DFT results

formula	space group	system	method	remark	result
Ta₂Pd	#140	constrained to the Ta₂Ni lattice	PBEsol	-	N(E) within ~0.2 eV of EF 0.910 states/eV per atom
Ir₂CoNiAl₄	#99	-	PET-OMat-S (machine-learned potential)	without LO-TO splitting	ω_max(Γ) 430 cm-1
KLaIn2Cl6	R3	-	PBEsol	without LO-TO splitting	ω_max(Γ) 243 cm-1
Ag8Li	P-3m1	-1.5% uniaxial strain along [0001]	CHGNet 0.3.0 (machine-learned potential)	-	V/N 18 Å3/atom
AgLaSe₂	#166	-	RPA@r2SCAN	-	formation energy from the elements -1.4 eV atom⁻¹
Y2V2CSi2	C2/m	-	PET-OMat-S (machine-learned potential)	-	V/N 17 Å3/atom
WCr2PtC	P4/mmm	-	SCAN	doubtful: it includes the strain energy of another functional's geometry	formation energy from the elements -0.2 eV atom⁻¹
Ru4Co5Ni	P-6m2	-	MACE-MPA-0 (machine-learned potential)	-	formation energy from the elements 0.1 eV atom⁻¹
YPd4Cu2Si	R-3m	+0.75% biaxial strain in the (0001) plane	r2SCAN+D3(BJ)-ATM+SOC	-	V/N 15 Å3/atom
AuBi3O6	P2/m	-	r²SCAN	doubtful	hole effective mass (harmonic mean over directions) 1.624 mₑ
ZrNbC	#164	at p = 2.5 GPa	PBEsol	-	V/N 15 Å3/atom
PbSnS2	Amm2	-1% biaxial strain in the (001) plane	MS0	doubtful	hole effective mass (harmonic mean over directions) 0.197 mₑ
Nb₂Ta₅	#166	-	PET-OMat-S (machine-learned potential)	-	stiffness matrix element C44 29.33 GPa; Poisson's ratio (Voigt–Reuss–Hill average) 0.432; longitudinal wave velocity of the polycrystalline aggregate 3.903 km s⁻¹; polycrystalline transverse sound velocity 1.351 km s⁻¹; θD from elastic constants 173.7 K
NaAgSe	#67	-	PBEsol	without LO-TO splitting	ω_max(Γ) 246 cm-1
MgZr2Pt4Zn	R3m	R3m order with 50% unlike pairs	HSEsol	doubtful: it includes the strain energy of another functional's geometry	E − E(R-3m order, 100% unlike pairs) 60.38 meV/atom
Ca3Ag4In2	C2/m	-	r²SCAN	-	formation energy from the elements -0.4 eV atom⁻¹
ordered Cd₀.₆Zn₀.₄S₀.₆Te₀.₄	#119	-	PET-OMAD-S (machine-learned potential)	-	arithmetic mean of the Voigt and Reuss shear moduli 19.31 GPa; Hill-averaged Young's modulus 51.85 GPa; stiffness matrix element C11 90.20 GPa; stiffness matrix element C12 28.09 GPa; stiffness matrix element C13 46.17 GPa; stiffness matrix element C33 71.87 GPa
CoInGe	#129	-	WC	-	N(E) within ~0.2 eV of EF 0.425 states/eV per atom; DOS spin polarization near EF 8.74 %; largest atomic spin magnetic moment 0.562 μB; magneto-crystalline anisotropy energy per atom (positive values indicate an easy axis) 0.036 meV/atom; uniaxial magnetocrystalline anisotropy constant Ku (positive for easy axis) 0.352 MJ/m³; mL (most magnetic element) 0.047 μB
Zr2VS4Se2	P3m1	at 6 GPa	LDA	-	N(E) within ~0.2 eV of EF 0.468 states/eV per atom; DOS spin polarization near EF -17.98 %; largest atomic spin magnetic moment 0.453 μB
Ac2NOCl	P3m1	-	r²SCAN	-	stiffness matrix element C13 36.27 GPa; stiffness matrix element C33 76.00 GPa; stiffness matrix element C44 30.42 GPa; Poisson's ratio (Voigt–Reuss–Hill average) 0.303; longitudinal wave velocity of the polycrystalline aggregate 3.725 km s⁻¹; polycrystalline transverse sound velocity 1.980 km s⁻¹
xenon (Xe)	#229	[001], [110] shear strain component = +3.6%	HSE06+D3	-	mean nearest-neighbour distance 4.483 Å; minimum first-shell coordination distance d_min of Xe 4.483 Å; d_max from Xe to its first coordination shell 4.637 Å
Ag3Sn5	Pmmm	-	r2SCAN+SOC	-	formation energy from the elements 0.2 eV atom⁻¹
SiGe	P3m1	-	HSE06	-	bulk modulus K 85 GPa
Mg₂Zn₅O₇	#44	Imm2 atomic arrangement with 48% mixed pairs	SOGGA	doubtful: it includes the strain energy of another functional's geometry	formation energy from the elements -1.8 eV atom⁻¹